Simulation summary

| Compound | Symmetry | measured | Method | Result |
|---|---|---|---|---|
| ordered Ga0.125Al0.875N | Cm, No. 8 | - | r²SCAN | ρ_calc 3.65 g/cm3; formation energy ΔEcp relative to the most competing phases 3 meV/atom; cohesive energy 5.65 eV/atom |
| Y6Co2In | Immm | - | r2SCAN+rVV10 | ρ_calc 5.55 g/cm3; formation energy ΔEcp relative to the most competing phases 13 meV/atom; cohesive energy 4.52 eV/atom; total density of states (TDOS) at EF 0.67 per eV per atom |
| Sr11Mg2Si10 | C2/m, No. 12 | - | r²SCAN | ρ_calc 3.33 g/cm3; formation energy ΔEcp relative to the most competing phases 7 meV/atom; cohesive energy 3.55 eV/atom; total density of states (TDOS) at EF 0.14 per eV per atom |
| V5Ga2B2C | R-3m, No. 166 | - | r²SCAN | ρ_calc 6.10 g/cm3; cohesive energy 5.40 eV/atom; total density of states (TDOS) at EF 0.471 per eV per atom |
| Ba3CoIr2O9 | P63/mmc, No. 194 | - | r²SCAN | ρ_calc 8.20 g/cm3; formation energy ΔEcp relative to the most competing phases 16 meV/atom; cohesive energy 5.29 eV/atom; total density of states (TDOS) at EF 0.36 per eV per atom |
| Pb7HfSn8Te16 | P1, No. 1 | - | r2SCANh | ρ_calc 7.25 g/cm3; formation energy ΔEcp relative to the most competing phases 84 meV/atom |
| Tl3(CO3)F | P63/m, No. 176 | - | r2SCAN+rVV10 | ρ_calc 8.14 g/cm3; formation energy ΔEcp relative to the most competing phases 2 meV/atom; cohesive energy 4.40 eV/atom |
| KBa2Pd | P-3m1, No. 164 | - | r2SCAN+rVV10 | ρ_calc 3.36 g/cm3; formation energy ΔEcp relative to the most competing phases 12 meV/atom; cohesive energy 2.75 eV/atom; total density of states (TDOS) at EF 0.56 per eV per atom |
| monoclinic SiAs | - | density 3.76 g/cm³ | optB86b-vdW | ρ_calc 3.76 g/cm3; formation energy ΔEcp relative to the most competing phases -25 meV/atom |
| HfGe2Te4 | R-3m | - | r2SCAN+rVV10 | ρ_calc 6.75 g/cm3; formation energy ΔEcp relative to the most competing phases 32 meV/atom; cohesive energy 3.97 eV/atom; total density of states (TDOS) at EF 0.19 per eV per atom |
| Ba8SrAu4RuO16 | Cm | - | r²SCAN | ρ_calc 7.39 g/cm3; formation energy ΔEcp relative to the most competing phases 173 meV/atom; cohesive energy 4.67 eV/atom |
| La3Rh2 | R-3, No. 148 | - | r²SCAN | ρ_calc 7.79 g/cm3; formation energy ΔEcp relative to the most competing phases 18 meV/atom; cohesive energy 5.22 eV/atom; total density of states (TDOS) at EF 0.65 per eV per atom |
| Lu2Co2O7 | Fd-3m, No. 227 | - | r²SCAN | ρ_calc 8.44 g/cm3; formation energy ΔEcp relative to the most competing phases 13 meV/atom; cohesive energy 5.83 eV/atom |
| kesterite-type Cu2ZnGeS4 | - | Cu2ZnGeS4 (orthorhombic, Pmn21): density 4.34 g/cm³ | r²SCAN | ρ_calc 4.40 g/cm3; formation energy ΔEcp relative to the most competing phases -6 meV/atom; cohesive energy 3.67 eV/atom |
| β-TaON | P21/c | - | r²SCAN | ρ_calc 10.95 g/cm3; cohesive energy 7.37 eV/atom |
| HgBe2Se3 | Fdd2, No. 43 | - | r2SCAN+rVV10 | ρ_calc 6.18 g/cm3; formation energy ΔEcp relative to the most competing phases 51 meV/atom; cohesive energy 3.42 eV/atom |